Simulation summary

| formula | space group | theory | result | measured |
|---|---|---|---|---|
| CsSnBr3 | Cmc2_1, #36 | HSE06 hybrid DFT | calculated least direct gap 4.06 eV | - |
| NaLaMgH6 | P3m1, #156 | HSE06 hybrid DFT | calculated least direct gap 3.79 eV | - |
| TlRa2NbO6 | Fm-3m, #225 | HSE06 hybrid DFT | calculated least direct gap 3.72 eV; density 9.21 g/cm³; energy above competing phases -28 meV/atom | - |
| AgScSe2 | R-3m, #166 | HSE06 hybrid DFT | calculated least direct gap 2.51 eV | - |
| LiNbF6 | R-3, #148 | HSE06 hybrid DFT | calculated least direct gap 7.67 eV | - |
| MgH2 | Pa-3, #205 | HSE06 hybrid DFT | calculated least direct gap 4.35 eV | - |
| ordered BiI0.75Br0.25 | Cm, #8 | HSE06 hybrid DFT | calculated least direct gap 1.18 eV | - |
| LiZnI5 | P2, #3 | r2SCAN meta-GGA | calculated least direct gap 1.55 eV | - |
| gamma-Na2MoO4 | - | r2SCAN meta-GGA | calculated least direct gap 4.59 eV | Na2MoO4 (Fd-3m): optical gap = 4.57 eV (absorption edge from [F(R)hv]^2 plot, UV-Vis diffuse reflectance) |
| Tl3AsO4 | Imm2 | HSE06 hybrid DFT | calculated least direct gap 3.52 eV; density 7.52 g/cm³; energy above competing phases 47 meV/atom | - |
| rhombohedral perovskite CsGeCl3 | - | HSE06 hybrid DFT | calculated least direct gap 2.43 eV | - |
| SrLa2H4O2 | I4/mmm | HSE06 hybrid DFT | calculated least direct gap 3.43 eV | - |